First-principles data

We ran r2SCAN with HSE06 band edges on a F atom occupying an O lattice site in high-temperature clinoenstatite (MgSiO3) (Wyckoff site 8f, x = 0.12, y = 0.25, z = 0.16) and found that its (+1/-1) thermodynamic transition level above the valence band edge is 5.55 eV and its (+1/-1) thermodynamic transition level below the conduction band edge is 1.03 eV.

We ran r²SCAN on a (1 1 1)-oriented surface of Ga2 O1 Ti6 (space group #225) (terminated by a half layer of O, with Ti3Ga beneath, from the bulk band edges) and found that its CBM depth below vacuum is 4.4 eV.

When a (0 0 1)-oriented surface of Co1 O10 P2 V2 (space group #14) (terminated by O (out of O2P), with O, V, O, OP (out of O2P) and O beneath, from the bulk band edges) is calculated with r2SCAN+U, the ionisation energy is 8.8 eV.

We ran r²SCAN on Cu migration by the interstitial mechanism in Al2O3 (corundum, charge +1) (remark: this method missed its lab check) and found that its diffusion barrier in the (0 0 1) plane is 1.88 eV.

We ran r2SCAN+rVV10 with HSE06 band edges on a F atom occupying an O lattice site in C15H13ClN2O2S (space group #2) (2i site at (0.43, 0.43, 0.11), in equilibrium with the host's decomposition products) and found that its ΔEf(q = +1) with the Fermi energy at the VBM is 1.18 eV, its ΔEf(q = 0) with the Fermi energy at the VBM is 2.13 eV and its ΔEf(q = -1) with the Fermi energy at the VBM is 5.14 eV.

We ran HSE06 on a Cl atom occupying an O lattice site in O3 Se1 Sr1 (space group #14) (on the 4e position, fractional coordinates 0.35, -0.06, 0.77) and found that its (+1/0) thermodynamic transition level above the valence band edge is 2.51 eV, its donor ionization energy (+1/0) is 3.37 eV, its acceptor ionization energy (0/-1) is 3.02 eV and its (0/-1) thermodynamic transition level below the conduction band edge is 2.87 eV.

When a random substitutional alloy of Ba1.476Ca1.524SnO (space group #221) is calculated with r2SCAN+rVV10, the volume is 27 Å³/atom.

When Al1 Ba1 Pt1 Sr1 (space group #160) is calculated with r2SCAN+rVV10, the magnetization is 0.055 T and the spin polarization at EF is -23 %.

We ran DD-RSH-CAM on a Mg self-interstitial in Mg3 O6 Te1 (space group #146) (remark: further charges may be stable) and found that its (+2/0) thermodynamic transition level above the valence band edge is 5.35 eV and its (+2/0) thermodynamic transition level below the conduction band edge is 1.68 eV.

We ran HSE06 on the H-In pair (H_i–In_Ge) in Ge and found that its complex binding energy (In_Ge⁻¹ + H_i⁺¹ → (In_Ge–H_i)⁰, positive if bound) is 0.66 eV.

We ran r2SCAN with HSE06 band edges on an Y-on-Ga antisite in YGG (Y3Ga5O12) (crystallographic site 16a located at 0, 0, 0) and found that its zero-phonon line (ZPL) for electron capture at q = +1 is 4.55 eV, its structural relaxation energy after a defect of charge +1 captures an electron is 1.28 eV, its average phonon energy for electron capture in charge state +1 is 54 meV, its HR factor S, lower limit (e⁻ capture, charge state +1) is 23.5, its classical electron capture barrier ΔEb (initial charge +1) is 2.09 eV and its Eem (radiative e⁻ capture, initial charge +1) is 3.27 eV.

We ran HSE06 on Co diffusing interstitially in Ga2 O3 (space group #12) (β-phase, q=+1, unpaired electrons: 2) and found that its migration energy (Em) parallel to [0 1 0] is 0.08 eV.

We ran r2SCAN with HSE06 band edges on a Mg atom occupying a Ga lattice site in α-CuGaO2 (growth conditions giving the lowest defect formation energy) (remark: further charges may be stable) and found that its ΔEf(q = -1) with the Fermi energy at the VBM is 1.13 eV.

When the Ga-C pair (Ga_i–C_N) in Ga1 N1 is calculated with HSE06 (remark: the host may rearrange around C_N(+3)), the complex binding energy (Fermi energy at the valence band edge, positive if bound) is 1.11 eV.

We ran r2SCAN with HSE06 band edges on a N atom occupying a S lattice site in Ag1 Ni1 S3 Sb1 (space group #19) (Wyck. 4a, frac. coords. 0.16 0.12 0.91, most defect-favoring growth limit) and found that its midgap formation energy is 2.90 eV.

We ran r2SCAN+rVV10 with HSE06 band edges on a Na atom occupying a Sr lattice site in NaCl-type SrS (remark: further charges may be stable) and found that its unpaired electron number in the q = 0 state is 1 and its unpaired electron number in the q = -1 state is 0.00.

When C17H11CoN3O4 (space group #7) is calculated with r2SCAN+rVV10, the basal spacing of the crystal is 9.27 angstrom and the shortest interlayer contact is 2.33 angstrom.

We ran r²SCAN on a (1 1 0)-oriented surface of Na3 O3 Sb1 (space group #217) (terminated by 2 Na, with 2 O beneath, from the bulk band edges) and found that its ionisation energy is 4.0 eV.

We ran r2SCAN+rVV10 on a neutral vacancy on the Ta sublattice in Ni3 S16 Ta4 (space group #12) (Wyckoff 4i, x = 0.28, y = 0, z = 0.41, tantalum-rich growth) (remark: Another defect let the crystal relax to a form that is 6 meV per atom lower, so the crystal may be unstable, though in a metal so small a gain may come from the sampling of k-points) and found that its formation enthalpy is 5.0 eV.

We ran PBE0 on B on Si's site next to La on Hf's site in HfSiO4 (space group I41/amd) (remark: the host may rearrange around B_Si–La_Hf(+1)) and found that its complex binding energy (B_Si⁺¹ + La_Hf⁰ → (B_Si–La_Hf)⁺¹, positive if bound) is 1.28 eV.

When a vacancy on the Li sublattice in Li2 O2 (space group #12) is calculated with r2SCAN with HSE06 band edges (remark: further charges may be stable), the unpaired electron number in the q = 0 state is 1 and the unpaired electron number in the q = -1 state is 0.00.

When a (1 0 0)-oriented surface of Al3 N1 O3 (space group #62) (terminated by a half layer of AlON, with Al2O2, AlON and Al2O2 beneath) is calculated with r²SCAN, the filled surface-state level above Ev is 1.19 eV, the bulk CBM minus lowest unoccupied surface-state energy is 1.30 eV and the half the trace of the surface stress tensor (tensile positive) is -1.2 N/m.

We ran r2SCAN with HSE06 band edges on a N atom occupying an O lattice site in Nb3 O24 Sc11 (space group #1) (crystallographic site 1a located at 0.59, 0.66, 0.62) and found that its unpaired electron number in the q = +3 state is 0.00, its unpaired electron number in the q = +2 state is 1, its unpaired electron number in the q = +1 state is 0.00 and its unpaired electron number in the q = -1 state is 0.00.

We ran r²SCAN on the (001) surface of Cu2O(SO4) (space group C2/m) (ending in O over S) and found that its E_surf is 0.6 J m-2.

We ran r2SCAN+rVV10 with HSE06 band edges on a Li atom occupying a Cd lattice site in Ag1 Cd1 Cu1 Se4 Sn1 (space group #82) and found that its acceptor ionization energy (0/-1) is 0.03 eV and its (0/-1) thermodynamic transition level below the conduction band edge is 0.58 eV.

When a (0 2 1)-oriented surface of As2 Ba1 O6 (space group #15) (terminated by 3 O, with O beneath, from the bulk band edges) is calculated with r²SCAN, the CBM depth below vacuum is 3.7 eV.

When a neutral vacancy on the Fe sublattice in Ca1 Fe3 O13 P3 (space group #11) (under Fe-rich growth conditions, 2a site at x = 0, y = 0, z = 0) is calculated with r2SCAN+U, the formation enthalpy is 8.2 eV.

When a neutral Rh vacancy in Sc3Rh5B2 (space group P4/mbm) (site 2c at 0 0.5 0.5, Rh-rich) is calculated with r²SCAN, the formation energy of the unrelaxed defect is 2.90 eV and the net magnetic moment change Δμ is 0.0 μB.

When the (11-20) surface of Fe2Ga3 (space group P-3m1) (ending in Fe2Ga3 over Fe2Ga3) is calculated with r²SCAN, the E_surf is 1.4 J m-2.

We ran r²SCAN on a random substitutional alloy of Y0.5Sc0.5VO4 (space group #88) and found that its volume is 11 Å³/atom.

When the S-S pair (S_O–S_O) in monoclinic HfO2 is calculated with r²SCAN (remark: a level of S_O–S_O may be missing), the metastable (+5/+4) thermodynamic transition level above the valence band edge is 0.11 eV, the metastable (+4/+3) thermodynamic transition level above the valence band edge is 1.21 eV, the metastable (+3/+2) thermodynamic transition level above the valence band edge is 0.15 eV, the metastable (+2/+1) thermodynamic transition level above the valence band edge is 1.84 eV and the metastable (+1/0) thermodynamic transition level above the valence band edge is 1.60 eV.

We ran HSE06 on a random substitutional alloy of Bi2Te0.733Se2.267 (space group #166) and found that its computed bandgap is 0.7 eV.